We ran a mean-field microkinetic model on RPBE//rev-vdW-DF2 (worse than guessing on published processes) on thermal ALD of Ru on Ru(0001) using Ru(dmbd)(CO)3 and N2H4 (doses: 10 Pa for 2 s then 100 Pa for 10 s, with 5 s purges, dmbd: 2,3-dimethylbutadiene) (remark: this model missed its lab check; the model has no sink for the precursor's carbon, so any that stays limits growth; no growth of Ru, with solid C favoured; that may be false, as this functional puts deposition too far uphill) and found that its net Ru GPC at 100 °C is 0.00 atoms/nm² and its net Ru GPC at 200 °C is 0.00 atoms/nm².